Simulation summary

With DFT (r2SCAN), we obtain for an In atom (bonded to 4 O and 1 H; to 5 O without the defect; 1.82 Å from the defect) at an O vacancy holding two H (charge +2; as one H on metal and a hydroxyl; the missing O was bonded to 3 In and 1 Zn; nearest metals In at 1.8 Å, Zn at 2.0 Å, In at 2.4 Å, In at 2.6 Å and Ga at 3.5 Å) in amorphous InGaZnO4 (remark: not checked against measurements; a learned potential made the glass; includes a lasting rearrangement of the glass; without the cell's charged background, about 0.2 eV higher per unit of positive charge; with the core hole its sign may differ) an initial-state In 1s binding-energy shift (relative to its element's mean in the defect-free film) of 0.58 eV and an initial-state In 1s binding-energy shift (relative to the same atom without the defect) of 0.45 eV.
Calculations on the gas-phase dissociative electron attachment e⁻ + SnEtCl3 → SnEtCl2 + Cl⁻ with PBE0-D3(BJ)//ωB97X-D3(BJ) (remark: not checked against measurements) yield a thermochemical threshold energy at 0 K of 0.16 eV.
Calculations on the aqueous cleavage of the Si-H bond of Si(NH2)3-H (a cluster model of hydrogen-rich nitride or polysilazane) by water (3 additional explicit water molecules, pure water, associative mechanism) with DLPNO-CCSD(T)/CBS//B3LYP-D4 plus ωB97M-V/SMD solvation (remark: this method missed its lab check; the change with temperature is unreliable; probably overstates the barrier, as another protonated group would leave first) yield a log10 of the Eyring rate per bond in s⁻¹ (80 °C, in pure water) of -1.8 and a log10 of the Eyring rate per bond in s⁻¹ (160 °C, in pure water) of 0.5.
Calculations on the Ga–Au pair (neutral atoms, isolated) (lowest potential curve found, separated-atom asymptote set to zero) with scalar-relativistic ωB97M-V (remark: not checked against measurements) yield an interaction energy (0.35 Å apart) of 8479.1 eV, an interaction energy (0.4 Å apart) of 5800.3 eV, an interaction energy (0.45 Å apart) of 4096.4 eV, an interaction energy (0.5 Å apart) of 2940.3 eV, an interaction energy (0.6 Å apart) of 1542.0 eV and an interaction energy (0.7 Å apart) of 856.6 eV.
Calculations on the reaction Ru(chd)(CO)2* + H2 → RuH(CO)2(chd·H)* (and then RuC8H10O2 leaves to the gas) on amorphous Si3N4 with 4.3 NH2 and 4.3 NH per nm², carrying the product of Ru(chd)(CO)3 → Ru(chd)(CO)2* + CO (1.16 nm² cell, gas at 10 Pa) with transition-state theory on HSE06-D3(BJ)//r2SCAN+rVV10 (remark: not checked against measurements; an upper limit; its edge-sharing tetrahedra may be unusually reactive; one patch of a glass that a learned potential made; the slab has a lower form) yield a log10 of the net rate per site in s⁻¹, ignoring competing reactions (150 °C) of -4.9, a log10 of the net rate per site in s⁻¹, ignoring competing reactions (250 °C) of -3.3, a log10 of the net rate per site in s⁻¹, ignoring competing reactions (350 °C) of -2.1 and a log10 of the net rate per site in s⁻¹, ignoring competing reactions (450 °C) of -1.3.
With optB88-vdW//rev-vdW-DF2, we obtain for the reaction Ru(CH3C(CH2)C(CH2)CH2)* → Ru* + CH3C(CH2)C(CH2)CH2* on Ru/Si-terminated CsCl-type RuSi(110) (remark: this method puts whole depositions too far uphill) a reaction energy (each species adsorbed separately) of 1.28 eV.
Calculations on an N dangling bond (backed by two Si) near the interface of nitrided SiO2 on Si0.75Ge0.25(110) strained to Si (0.3 Å into the amorphous SiO2 from interface 2, total charge +1, reaction: N-H + H in a bond of the channel → bare N + H2) with DFT (r2SCAN) (remark: one path at one site in one model; a route with other bond changes is lower; not checked against measurements) yield a forward barrier of 2.24 eV and a reverse barrier of 1.80 eV.
Calculations on the reaction OH* + aniline → NHPh* + H2O (surface group's replacement) on hydroxylated monoclinic ZrO2(-111), with 4.5 bridging OH per nm² (1.33 nm² cell) with rev-vdW-DF2//r2SCAN+rVV10 (remark: not checked against measurements; the product isn't quite the equation's) yield a reaction energy (from the separated reactants to the separated products) of 0.13 eV, a reaction energy (from the separated reactants to the adsorbed products, before desorption) of -0.99 eV and a desorption energy of the gaseous product of 1.11 eV.